Relaxed structures from a DFT study of an In vacancy near the interface of HfO2 on In-terminated InAs(001)

They can include metastable forms and reference structures, such as a clean host or a free molecule. Learned potentials proposed many of the starting structures, and made any amorphous part.

A periodic cell (As40H2Hf42In47O95, charge +3), relaxed in r2SCAN:
226
Lattice="12.2171 0 0 0 12.2171 0 -0.5656 0.4822 28.2393" pbc="T T T"
In 5.868 9.43 0.042
In 2.868 6.568 0.248
In 11.807 3.062 0.317
In 8.699 6.787 0.418
As 1.875 10.824 0.382
In 9.389 11.919 0.368
As 1.243 4.826 1.536
As 10.723 7.991 1.532
As 7.282 4.907 1.609
As 7.367 10.897 1.684
As 4.34 8.113 1.776
As 10.456 1.563 1.866
As 2.406 11.839 2.465
In 8.873 3.323 3.167
In 11.987 6.35 3.179
In 5.864 6.468 3.225
In 9.058 9.383 3.176
In 0.004 0.205 3.377
In 2.532 3.557 3.426
In 2.951 9.527 3.545
In 6.147 12.136 3.617
As 10.47 4.804 4.716
As 4.391 4.854 4.746
As 7.439 1.824 4.82
As 1.323 7.843 4.766
As 7.512 7.886 4.752
As 10.542 10.912 4.766
As 1.324 1.848 4.977
As 4.53 10.861 5.172
In 9.028 0.229 6.336
In 8.977 6.326 6.302
In 12.023 9.353 6.342
In 5.866 3.319 6.373
In 11.982 3.393 6.429
In 2.849 6.357 6.354
In 2.902 0.298 6.475
In 6.14 9.314 6.542
As 10.521 1.751 7.881
As 7.423 4.848 7.853
As 1.312 4.9 7.945
As 4.427 7.824 7.893
As 10.498 7.827 7.867
As 1.367 10.867 7.859
As 4.395 1.827 7.968
As 7.601 10.928 7.996
In 5.919 0.209 9.415
In 8.974 3.311 9.35
In 2.899 9.352 9.441
In -0.183 12.362 9.388
In 2.821 3.342 9.478
In 5.9 6.317 9.479
In 12.006 6.406 9.517
In 9.063 9.306 9.526
As 7.468 1.775 10.835
As 1.278 1.73 10.896
As 4.317 4.879 11.029
As 10.416 4.851 10.954
As 7.435 7.818 11.031
As 10.684 10.759 11.008
As 4.444 10.856 10.955
As 1.351 7.905 11.053
In 8.965 12.312 12.201
In 11.916 3.238 12.389
In 5.982 3.339 12.351
In 2.828 12.395 12.364
In 8.927 6.313 12.628
In 5.959 9.369 12.604
In 2.782 6.376 12.656
In 0.004 9.399 12.804
As 4.484 1.7 13.691
As 10.227 1.734 13.758
As 7.713 10.846 13.935
As 1.239 4.622 14.03
As 7.33 4.73 14.157
As 10.588 7.688 14.188
As 4.288 7.985 14.185
As 1.528 11.112 14.254
In 5.977 12.369 15.143
In 11.812 0.45 15.329
In 3.072 3.187 15.261
In 8.511 2.762 15.519
In 11.523 5.559 15.538
In 5.549 6.107 15.506
In 9.375 9.482 15.68
In 3.217 9.734 15.959
O 11.06 10.81 16.045
O 3.887 4.918 16.135
O 10.074 4.16 16.168
O 5.135 10.815 16.25
O 6.655 1.717 16.468
O 2.772 1.762 16.687
O -0.137 2.019 16.817
H 8.224 9.317 16.952
O 9.413 1.708 17.19
O 1.554 9.258 17.309
O 8.431 6.52 17.636
O 10.888 8.348 17.612
O 11.794 5.351 17.74
O 5.587 6.363 17.666
Hf -0.287 10.101 17.731
Hf 10.709 3.227 17.849
O 4.097 9.045 17.851
Hf 1.456 1.702 18.061
Hf 3.859 5.319 18.138
Hf 5.649 10.36 18.197
Hf 5.803 1.819 18.287
O 0.796 11.945 18.292
O 4.705 3.406 18.412
Hf 10.234 6.7 18.5
O 7.504 11.391 18.514
O 4.879 12.284 18.531
O 10.097 10.891 18.621
O 2.284 3.943 18.654
Hf 9.047 0.496 18.781
O 2.27 6.554 18.776
Hf 7.079 6.804 18.964
O 6.893 8.873 18.983
Hf 2.534 8.689 19.098
O 0.099 3.095 19.248
O 9.722 4.594 19.193
O 7.522 2.022 19.271
Hf 0.759 5.172 19.498
O 2.573 1.314 19.737
O 9.992 2.119 19.66
O 0.465 9.587 19.672
Hf 8.613 9.952 19.703
O 2.883 10.595 19.784
O 8.968 7.713 19.883
O 11.741 6.861 19.979
O 7.175 5.061 20.077
O 4.35 5.183 20.144
Hf 3.492 3.242 20.289
Hf 8.438 3.491 20.324
O 4.241 7.956 20.303
O 5.318 10.438 20.281
Hf 1.198 11.519 20.38
O 5.035 1.876 20.473
Hf 4.215 12.117 20.49
O 11.698 12.546 20.545
O 8.93 11.82 20.727
Hf 11.516 2.358 21.114
O 2.144 4.923 21.127
O 1.764 7.833 21.244
O 10.156 9.494 21.22
Hf -0.123 8.409 21.28
O -0.306 4.55 21.447
Hf 3.405 6.567 21.524
O 6.759 7.283 21.492
Hf 5.555 8.93 21.582
O 7.61 9.73 21.746
O 1.177 2.522 21.929
O 2.612 12.172 21.857
O 5.789 12.299 21.947
O 9.688 3.226 22.008
O 6.927 3.264 22.035
Hf 8.775 7.906 21.988
Hf 10.505 11.503 22.029
O 8.73 5.774 22.109
O 0.34 10.48 22.081
Hf 6.726 5.276 22.217
O 3.716 2.862 22.345
O 10.739 7.305 22.547
Hf 5.496 1.916 22.623
O 11.115 1.144 22.692
O 4.813 5.486 22.652
Hf 10.476 5.084 22.788
Hf 1.352 4.43 22.94
O 4.222 7.995 22.924
Hf 7.124 11.379 23.218
Hf 2.316 1.428 23.275
O 5.548 10.084 23.361
O 8.98 12.262 23.406
O 2.572 5.97 23.636
Hf 9.755 1.947 23.93
O 0.066 5.682 23.928
O 10.749 10.535 23.893
O 8.599 8.036 23.992
O 6.668 1.052 24.135
O 11.124 3.491 24.125
O 4.059 0.943 24.154
Hf 0.679 10.524 24.188
O 6.738 5.375 24.327
O 0.333 8.461 24.256
O 0.928 12.569 24.263
O 1.908 3.188 24.391
Hf 4.607 6.126 24.558
O 9.778 5.658 24.656
Hf 10.571 7.739 24.683
Hf 4.241 9.233 24.695
O 2.673 10.482 24.682
O 8.347 3.022 24.896
O 7.802 10.495 25.02
O 5.808 7.814 25.158
Hf 1.368 7.018 25.315
O 10.575 0.959 25.477
O 3.315 7.574 25.488
Hf 9.693 11.212 25.597
Hf 7.536 8.551 25.744
O 4.151 4.62 25.786
Hf 11.511 4.729 25.757
Hf 8.145 4.876 25.782
Hf 6.899 1.814 25.998
O 9.921 9.076 26.049
O -0.08 10.964 26.029
Hf 3.772 12.228 26.05
O 11.529 6.771 26.117
Hf 0.277 0.917 26.181
O 2.305 1.423 26.271
O 1.334 5.23 26.322
O 4.896 10.398 26.262
Hf 2.433 3.494 26.438
O 8.215 0.564 26.634
O 8.141 6.735 26.602
O 5.229 1.08 26.753
O 0.168 2.987 26.773
O 6.786 3.722 26.864
O 9.967 4.393 27.017
O 1.202 8.17 27.106
In 11.609 9.46 27.604
O 10.031 11.085 27.613
O 7.047 8.867 27.706
O 2.805 11.378 27.709
In 5.064 4.538 27.888
H 3.888 6.199 27.947
O 0.35 12.693 28.094
O 3.348 3.478 28.157

A periodic cell (As40H2Hf42In47O95, charge +2, net moment 1 μB), relaxed in r2SCAN:
226
Lattice="12.2171 0 0 0 12.2171 0 -0.5656 0.4822 28.2393" pbc="T T T"
In 5.9 3.237 0.191
O 1.479 12.183 0.155
In 11.795 3.099 0.315
In 8.626 6.814 0.406
In 9.277 11.933 0.41
In 2.706 6.564 0.751
As 2.947 11.712 0.972
As 10.644 7.948 1.626
As 4.405 1.518 1.717
As 7.346 4.884 1.718
As 1.187 4.696 1.752
As 4.454 8.115 1.828
As 7.337 10.868 1.757
As 10.469 1.547 1.865
In 2.882 3.161 3.155
In 8.977 9.348 3.207
In 8.903 3.293 3.254
In 11.935 6.286 3.266
In 5.851 6.379 3.344
In 12.123 0.067 3.42
In 5.916 0.204 3.385
In 2.849 9.585 3.367
As 4.299 4.772 4.743
As 1.289 7.878 4.718
As 1.374 1.742 4.82
As 7.431 1.772 4.838
As 10.439 4.773 4.812
As 7.474 7.848 4.803
As 10.432 10.844 4.835
As 4.422 10.941 4.959
In 5.85 3.294 6.334
In 12.014 3.262 6.338
In 2.801 6.323 6.299
In 2.841 0.24 6.429
In 8.937 0.206 6.37
In 8.929 6.297 6.369
In 5.949 9.327 6.402
In 11.991 9.327 6.353
As 10.515 1.703 7.858
As 4.351 1.786 7.916
As 1.28 4.831 7.886
As 7.374 4.801 7.878
As 4.364 7.797 7.854
As 10.478 7.801 7.886
As 1.338 10.835 7.868
As 7.46 10.866 7.935
In 8.974 3.273 9.328
In 5.859 0.188 9.391
In 2.808 3.31 9.44
In 2.866 9.314 9.432
In 12.008 12.336 9.385
In 5.856 6.311 9.453
In 11.991 6.342 9.489
In 8.984 9.293 9.478
As 7.445 1.74 10.8
As 1.261 1.709 10.882
As 10.397 4.817 10.947
As 4.41 10.826 10.947
As 4.288 4.859 11.007
As 7.398 7.797 11.016
As 1.325 7.857 11.037
As 10.631 10.727 10.972
In 8.934 12.286 12.184
In 5.974 3.324 12.315
In 11.906 3.215 12.382
In 2.808 12.375 12.354
In 8.904 6.294 12.603
In 5.941 9.358 12.596
In 2.77 6.353 12.654
In -0.029 9.373 12.767
As 4.484 1.679 13.661
As 10.212 1.702 13.739
As 7.71 10.816 13.931
As 1.227 4.601 14.024
As 7.328 4.7 14.133
As 10.563 7.671 14.171
As 4.285 7.966 14.183
As 1.509 11.081 14.235
In 5.985 12.364 15.122
In 3.078 3.167 15.233
In 11.81 0.437 15.313
In 8.512 2.733 15.509
In 11.506 5.549 15.52
In 5.576 6.098 15.497
In 9.39 9.458 15.703
In 3.232 9.735 15.953
O 10.064 4.14 16.146
O 3.91 4.899 16.087
O 11.056 10.807 16.05
O 5.147 10.824 16.245
O 6.672 1.701 16.455
O 2.737 1.718 16.625
O -0.147 2.002 16.799
H 8.203 9.336 16.948
O 9.412 1.7 17.202
O 1.575 9.262 17.316
O 10.894 8.357 17.594
O 11.784 5.364 17.703
O 5.614 6.33 17.663
O 8.433 6.54 17.661
Hf -0.269 10.114 17.733
Hf 10.705 3.225 17.837
O 4.132 9.053 17.832
Hf 1.457 1.699 18.029
Hf 3.874 5.278 18.094
Hf 5.679 10.365 18.193
Hf 5.834 1.808 18.285
O 4.691 3.352 18.343
O 0.793 11.944 18.29
Hf 10.24 6.718 18.505
O 7.527 11.401 18.544
O 4.898 12.282 18.528
O 2.276 3.908 18.58
O 10.116 10.901 18.639
O 2.303 6.535 18.725
Hf 9.075 0.499 18.808
Hf 7.078 6.81 18.994
O 6.917 8.882 19.008
Hf 2.579 8.676 19.087
O 0.102 3.089 19.224
O 9.74 4.59 19.173
O 7.543 2.027 19.288
Hf 0.767 5.16 19.449
O 2.574 1.269 19.704
O 10.022 2.119 19.665
O 0.467 9.621 19.671
Hf 8.637 9.961 19.73
O 2.905 10.579 19.796
O 9.021 7.764 19.889
O 11.764 6.862 19.972
O 4.353 5.106 20.085
O 7.233 5.081 20.103
O 4.345 7.909 20.221
Hf 3.45 3.216 20.269
Hf 8.47 3.491 20.336
O 5.345 10.448 20.271
Hf 1.228 11.526 20.386
O 5.027 1.891 20.463
Hf 4.235 12.115 20.489
O 11.715 12.526 20.571
O 8.969 11.845 20.78
O 2.132 4.912 21.02
Hf 11.539 2.371 21.113
O 1.837 7.862 21.132
Hf -0.058 8.42 21.248
O 10.218 9.529 21.239
O -0.289 4.544 21.41
Hf 3.446 6.516 21.431
O 6.876 7.316 21.508
Hf 5.605 8.909 21.535
O 7.674 9.758 21.737
O 1.234 2.528 21.848
O 2.631 12.188 21.866
O 5.816 12.333 21.92
O 9.734 3.226 22.012
O 6.965 3.284 22.038
Hf 8.876 7.957 22.019
O 8.863 5.85 22.085
Hf 10.569 11.508 22.068
O 0.407 10.462 22.154
O 3.716 2.912 22.33
Hf 6.88 5.307 22.288
O 4.984 5.626 22.531
Hf 5.506 1.963 22.591
O 10.86 7.412 22.626
O 11.217 1.15 22.729
Hf 10.553 5.079 22.805
O 4.215 8.079 22.822
Hf 1.401 4.479 22.911
Hf 7.178 11.402 23.158
Hf 2.291 1.461 23.26
O 5.609 10.112 23.306
O 2.724 5.885 23.36
O 9.057 12.267 23.482
O 0.069 5.66 23.88
Hf 9.9 1.922 24.031
O 8.683 8.065 24.024
O 10.836 10.584 23.977
O 4.077 1.027 24.118
O 6.691 1.063 24.088
O 11.164 3.489 24.133
O 6.837 5.373 24.343
Hf 0.711 10.553 24.327
O 1.829 3.177 24.362
Hf 4.545 6.136 24.445
O 1.032 12.618 24.459
Hf 4.255 9.262 24.593
O 9.839 5.679 24.685
O 0.417 8.533 24.671
O 2.729 10.562 24.735
Hf 10.656 7.733 24.758
O 8.428 3.032 24.887
O 7.833 10.502 24.985
O 5.778 7.834 25.104
O 3.224 7.627 25.299
O 4.162 4.505 25.42
O 10.718 0.94 25.571
Hf 9.697 11.247 25.612
Hf 11.601 4.72 25.731
Hf 7.503 8.563 25.704
Hf 8.208 4.891 25.827
Hf 7.013 1.838 25.92
Hf 3.916 12.316 25.977
Hf 1.371 7.289 26.063
O 9.945 9.123 26.095
O 1.349 5.241 26.224
O 4.98 10.465 26.153
O 0.041 10.994 26.234
Hf 2.591 3.637 26.316
O 11.544 6.751 26.258
Hf 0.447 0.878 26.412
O 2.456 1.493 26.412
O 8.256 0.536 26.6
O 8.15 6.767 26.596
O 5.299 1.248 26.721
O 0.171 2.951 26.826
O 6.897 3.661 26.933
O 10.01 4.405 27.002
H 2.854 6.7 27.417
O 0.965 8.433 27.673
O 7.011 8.89 27.662
In 11.381 9.555 27.736
O 10.064 11.212 27.672
O 3.372 11.531 27.922
O 3.394 4.146 28.006
In 5.281 10.036 28.222

A periodic cell (As40H2Hf42In47O95, charge +2, net moment 1 μB), relaxed in r2SCAN:
226
Lattice="12.2171 0 0 0 12.2171 0 -0.5656 0.4822 28.2393" pbc="T T T"
In 5.96 9.646 0.028
In 11.788 2.809 0.237
In 9.899 0.007 0.25
In 8.689 6.876 0.409
In 2.78 6.642 0.815
As 3.487 12.225 1.15
As 7.572 11.099 1.538
As 1.081 4.776 1.616
As 7.198 5.01 1.581
As 10.668 8.057 1.614
As 1.434 10.987 1.812
As 4.495 8.231 1.869
As 10.283 1.813 2.076
In 8.969 9.475 3.149
In 11.811 6.316 3.229
In 5.89 12.122 3.244
In 8.588 3.41 3.287
In 5.844 6.507 3.302
In 12.041 0.27 3.356
In 2.472 3.673 3.487
In 2.782 9.426 3.47
As 7.165 1.728 4.743
As 10.311 4.796 4.783
As 4.348 4.894 4.806
As 1.205 7.779 4.798
As 7.489 7.94 4.777
As 10.46 10.93 4.797
As 1.339 1.786 4.876
As 4.341 10.915 4.976
In 8.861 0.245 6.268
In 11.907 3.306 6.346
In 11.951 9.361 6.34
In 5.782 3.277 6.381
In 2.763 6.356 6.397
In 8.901 6.369 6.364
In 5.95 9.364 6.407
In 2.845 0.275 6.467
As 10.423 1.714 7.827
As 1.22 4.829 7.908
As 7.343 4.83 7.851
As 4.357 7.846 7.88
As 10.45 7.844 7.897
As 1.311 10.857 7.859
As 7.454 10.912 7.919
As 4.305 1.811 7.985
In 8.932 3.307 9.324
In 5.854 0.2 9.407
In 2.843 9.351 9.449
In 11.954 12.355 9.356
In 2.74 3.328 9.486
In 5.835 6.321 9.457
In 11.958 6.373 9.498
In 8.956 9.326 9.482
As 7.432 1.758 10.811
As 1.211 1.699 10.89
As 10.376 4.828 10.947
As 4.267 4.869 11.013
As 7.382 7.808 11.014
As 1.311 7.87 11.04
As 10.614 10.743 10.97
As 4.402 10.843 10.959
In 8.915 12.291 12.193
In 5.954 3.332 12.328
In 11.879 3.221 12.391
In 2.789 12.385 12.359
In 8.889 6.303 12.605
In 5.935 9.365 12.605
In 2.756 6.361 12.66
In -0.04 9.384 12.769
As 4.472 1.679 13.671
As 10.209 1.692 13.748
As 7.715 10.805 13.944
As 1.231 4.589 14.022
As 7.332 4.696 14.136
As 10.571 7.656 14.166
As 4.282 7.962 14.181
As 1.51 11.074 14.236
In 5.981 12.352 15.121
In 11.813 0.423 15.316
In 3.076 3.162 15.26
In 8.523 2.723 15.517
In 11.522 5.535 15.528
In 5.579 6.094 15.491
In 9.42 9.424 15.726
In 3.238 9.715 15.959
O 3.906 4.905 16.091
O 11.083 10.781 16.052
O 10.084 4.12 16.152
O 5.145 10.805 16.241
O 6.693 1.693 16.441
O 2.777 1.705 16.653
O -0.108 1.98 16.796
H 8.207 9.304 16.942
O 9.45 1.669 17.186
O 1.593 9.235 17.315
O 8.461 6.5 17.646
O 10.921 8.322 17.576
O 11.82 5.327 17.711
O 5.633 6.329 17.65
Hf -0.246 10.085 17.737
Hf 10.742 3.194 17.834
O 4.146 9.021 17.834
Hf 1.483 1.652 18.048
Hf 3.888 5.294 18.096
Hf 5.689 10.342 18.19
Hf 5.858 1.801 18.278
O 4.736 3.367 18.342
O 0.824 11.909 18.299
Hf 10.266 6.683 18.497
O 7.545 11.372 18.527
O 4.922 12.271 18.512
O 2.316 3.911 18.593
O 10.134 10.856 18.621
O 2.309 6.525 18.734
Hf 9.1 0.466 18.792
Hf 7.109 6.78 18.983
O 6.922 8.854 18.998
Hf 2.598 8.651 19.096
O 0.145 3.048 19.225
O 9.773 4.563 19.165
O 7.579 2.006 19.262
Hf 0.795 5.127 19.473
O 10.05 2.089 19.649
O 2.616 1.294 19.724
O 0.498 9.573 19.68
Hf 8.646 9.93 19.718
O 2.922 10.573 19.768
O 9.03 7.733 19.858
O 11.775 6.831 19.976
O 7.253 5.048 20.085
O 4.393 5.129 20.086
Hf 3.528 3.215 20.241
O 4.328 7.901 20.242
Hf 8.497 3.473 20.319
O 5.354 10.428 20.263
O 5.09 1.876 20.435
Hf 1.236 11.461 20.419
Hf 4.251 12.105 20.47
O 11.747 12.484 20.563
O 9.003 11.809 20.744
Hf 11.561 2.337 21.108
O 2.179 4.864 21.052
O 1.846 7.804 21.176
O 10.226 9.485 21.232
Hf -0.041 8.371 21.266
O -0.255 4.509 21.398
Hf 3.479 6.484 21.475
O 6.879 7.272 21.48
Hf 5.614 8.879 21.53
O 7.671 9.728 21.719
O 2.661 12.139 21.856
O 5.808 12.316 21.915
O 1.201 2.481 21.957
O 9.755 3.205 21.997
O 6.996 3.257 22.028
Hf 8.892 7.908 21.997
O 8.898 5.803 22.063
Hf 10.568 11.453 22.069
O 0.406 10.42 22.17
O 3.747 2.849 22.302
Hf 6.902 5.282 22.29
Hf 5.542 1.943 22.586
O 5.002 5.544 22.579
O 10.884 7.386 22.64
O 11.148 1.108 22.674
Hf 10.599 5.05 22.805
Hf 1.477 4.408 22.943
O 4.258 8.001 22.851
Hf 7.144 11.366 23.15
Hf 2.326 1.383 23.269
O 5.56 10.092 23.268
O 2.784 5.818 23.43
O 9.032 12.165 23.43
Hf 9.832 1.901 23.944
O 0.13 5.582 23.863
O 8.627 7.996 23.958
O 10.836 10.5 24.035
O 6.715 1.042 24.085
O 4.084 0.978 24.177
O 11.139 3.448 24.16
O 6.861 5.359 24.345
Hf 0.73 10.572 24.349
O 0.944 12.62 24.33
O 2.059 3.155 24.417
Hf 4.59 6.16 24.493
Hf 4.265 9.264 24.616
O 9.885 5.705 24.674
O 0.434 8.543 24.701
O 2.735 10.57 24.698
O 8.396 3.002 24.843
Hf 10.644 7.793 24.771
O 7.704 10.482 24.983
O 5.778 7.817 25.102
O 3.232 7.64 25.325
O 10.639 0.838 25.418
Hf 9.575 11.132 25.587
Hf 11.648 4.769 25.725
Hf 7.553 8.506 25.711
Hf 8.29 4.86 25.791
Hf 7.022 1.803 25.943
O 4.252 4.723 25.858
O 9.705 9.047 26.007
Hf 3.863 12.296 26.038
Hf 1.383 7.331 26.096
O 11.564 6.779 26.245
O 4.89 10.449 26.209
O 1.422 5.299 26.253
O 0.271 11.07 26.336
Hf 0.239 0.931 26.355
Hf 2.453 3.533 26.436
O 2.302 1.344 26.515
O 8.308 0.529 26.613
O 8.119 6.689 26.634
O 5.278 1.246 26.667
O 0.354 3.102 26.704
O 6.959 3.66 26.888
O 10.06 4.289 26.944
H 2.989 6.587 27.551
O 7.001 8.87 27.644
O 10.028 10.993 27.595
O 1.065 8.444 27.721
In 5.219 4.387 27.821
O 11.45 1.159 28.064
In -0.392 9.974 28.112
O 3.555 11.659 28.138
O 3.41 3.546 28.164

A periodic cell (As40H2Hf42In47O95, charge +1), relaxed in r2SCAN:
226
Lattice="12.2171 0 0 0 12.2171 0 -0.5656 0.4822 28.2393" pbc="T T T"
O 0.413 0.381 0.024
In 5.832 9.561 0.041
In 11.847 2.973 0.327
In 9.143 11.959 0.393
In 8.597 6.835 0.451
In 2.653 6.546 0.829
As 0.842 11.277 1.18
As 3.217 11.603 1.297
As 7.21 4.922 1.619
As 10.576 7.964 1.676
As 10.26 1.644 1.833
As 1.29 4.54 1.827
As 4.549 7.977 1.809
As 7.127 11.095 1.796
In 3.29 2.895 3.025
In 5.457 0.679 3.219
In 8.767 3.332 3.222
In 11.984 6.269 3.242
In 8.862 9.49 3.188
In 3.096 9.619 3.225
In 11.981 0.269 3.365
In 5.851 6.356 3.401
As 1.358 7.98 4.584
As 1.409 1.797 4.721
As 10.391 4.803 4.747
As 7.323 1.8 4.8
As 4.264 4.777 4.754
As 7.46 7.905 4.794
As 10.425 10.917 4.789
As 4.471 11.061 4.929
In 12.028 3.292 6.245
In 2.789 6.414 6.228
In 8.912 0.265 6.309
In 5.845 3.359 6.344
In 8.941 6.353 6.338
In 12.02 9.365 6.253
In 2.784 0.244 6.375
In 5.965 9.442 6.377
As 10.513 1.755 7.803
As 1.28 4.879 7.817
As 4.37 7.867 7.81
As 10.51 7.853 7.837
As 4.321 1.801 7.876
As 7.389 4.86 7.872
As 1.313 10.853 7.853
As 7.492 10.927 7.934
In 11.988 0.16 9.344
In 8.984 3.313 9.299
In 5.846 0.231 9.359
In 2.801 3.346 9.384
In 5.851 6.367 9.417
In 11.999 6.366 9.441
In 2.866 9.347 9.405
In 9.011 9.33 9.446
As 7.448 1.774 10.777
As 1.261 1.74 10.851
As 10.413 4.845 10.93
As 4.413 10.855 10.932
As 4.292 4.885 10.974
As 7.416 7.827 10.993
As 1.333 7.871 11.015
As 10.643 10.759 10.963
In 8.937 12.319 12.16
In 5.972 3.347 12.297
In 2.807 12.405 12.332
In 11.916 3.236 12.367
In 8.915 6.314 12.584
In 2.776 6.363 12.63
In 5.945 9.373 12.569
In -0.017 9.385 12.743
As 4.482 1.702 13.661
As 10.233 1.709 13.736
As 7.705 10.848 13.911
As 1.237 4.612 14.027
As 7.34 4.708 14.127
As 10.579 7.679 14.166
As 4.299 7.966 14.172
As 1.529 11.084 14.221
In 5.97 12.367 15.122
In 11.83 0.425 15.303
In 3.074 3.17 15.253
In 8.533 2.737 15.504
In 11.52 5.554 15.534
In 5.58 6.094 15.496
In 9.381 9.495 15.643
In 3.241 9.717 15.952
O 3.912 4.903 16.109
O 11.078 10.794 16.053
O 10.09 4.131 16.16
O 5.153 10.811 16.247
O 6.683 1.698 16.452
O 2.77 1.722 16.66
O -0.119 1.977 16.81
H 8.254 9.309 16.936
O 9.433 1.688 17.194
O 1.594 9.244 17.319
O 10.939 8.319 17.622
O 11.813 5.33 17.731
O 5.632 6.328 17.667
O 8.459 6.508 17.666
Hf -0.258 10.081 17.735
Hf 10.736 3.201 17.842
O 4.145 9.024 17.841
Hf 1.476 1.659 18.056
Hf 3.889 5.292 18.112
Hf 5.689 10.345 18.194
Hf 5.847 1.799 18.28
O 0.821 11.914 18.314
O 4.729 3.368 18.364
Hf 10.263 6.689 18.521
O 7.541 11.377 18.529
O 4.914 12.268 18.523
O 2.31 3.911 18.613
O 10.132 10.869 18.63
O 2.306 6.526 18.747
Hf 9.09 0.475 18.793
Hf 7.107 6.79 18.996
O 6.931 8.861 18.998
Hf 2.594 8.653 19.099
O 0.136 3.052 19.238
O 9.759 4.564 19.178
O 7.562 2.009 19.271
Hf 0.788 5.128 19.488
O 2.608 1.292 19.733
O 10.04 2.09 19.663
O 0.495 9.575 19.683
Hf 8.65 9.936 19.727
O 2.919 10.568 19.784
O 9.021 7.731 19.897
O 11.769 6.824 20
O 4.38 5.126 20.108
O 7.25 5.067 20.115
Hf 3.511 3.215 20.261
Hf 8.481 3.476 20.326
O 4.325 7.899 20.262
O 5.354 10.422 20.27
Hf 1.23 11.466 20.418
O 5.074 1.873 20.451
Hf 4.246 12.097 20.481
O 11.748 12.499 20.588
O 8.989 11.818 20.745
Hf 11.553 2.345 21.128
O 2.167 4.865 21.075
O 1.836 7.807 21.192
O 10.216 9.498 21.233
Hf -0.051 8.381 21.272
O -0.265 4.507 21.41
Hf 3.467 6.487 21.496
O 6.869 7.293 21.535
Hf 5.601 8.888 21.558
O 7.666 9.746 21.749
O 2.656 12.137 21.866
O 5.803 12.303 21.924
O 1.199 2.479 21.969
O 9.73 3.225 22.004
O 6.978 3.264 22.039
Hf 8.879 7.939 22.04
O 8.875 5.837 22.109
Hf 10.55 11.477 22.074
O 0.4 10.415 22.168
O 3.735 2.847 22.328
Hf 6.889 5.289 22.319
Hf 5.53 1.937 22.579
O 4.988 5.553 22.598
O 11.134 1.13 22.703
O 10.872 7.399 22.651
Hf 10.587 5.073 22.808
O 4.239 8.009 22.87
Hf 1.457 4.405 22.966
Hf 7.141 11.37 23.189
Hf 2.328 1.374 23.291
O 5.559 10.089 23.303
O 9.013 12.223 23.436
O 2.776 5.803 23.459
Hf 9.784 1.938 23.947
O 0.113 5.595 23.875
O 8.667 8.058 24.03
O 10.792 10.52 23.979
O 6.69 1.061 24.079
O 11.127 3.461 24.145
O 4.067 0.945 24.2
Hf 0.673 10.529 24.339
O 0.949 12.584 24.348
O 2.014 3.138 24.44
O 6.821 5.38 24.375
Hf 4.582 6.141 24.527
Hf 4.236 9.26 24.637
O 9.861 5.698 24.68
O 0.427 8.513 24.7
O 8.363 3.05 24.843
Hf 10.652 7.778 24.794
O 2.682 10.536 24.781
O 7.78 10.487 25.001
O 5.776 7.826 25.137
O 3.233 7.621 25.35
O 10.592 0.951 25.494
Hf 9.629 11.226 25.627
Hf 11.6 4.74 25.733
Hf 8.272 4.887 25.832
Hf 7.515 8.547 25.75
Hf 6.933 1.857 25.922
O 4.212 4.694 25.883
Hf 1.375 7.279 26.119
O 9.9 9.109 26.117
Hf 3.844 12.253 26.093
O 4.957 10.441 26.168
O -0.036 11.031 26.228
Hf 0.259 0.901 26.306
O 1.364 5.232 26.269
O 11.547 6.747 26.255
O 2.297 1.34 26.497
Hf 2.42 3.498 26.471
O 8.186 0.571 26.569
O 8.131 6.744 26.632
O 5.236 1.237 26.724
O 0.244 3.025 26.74
O 6.913 3.7 26.892
O 10.026 4.344 26.982
H 2.86 6.61 27.508
O 0.952 8.386 27.72
O 7.003 8.911 27.683
O 9.838 11.144 27.653
In 5.179 4.383 27.879
In 11.404 9.672 27.911
O 3.378 11.377 28.033
O 3.348 3.575 28.21
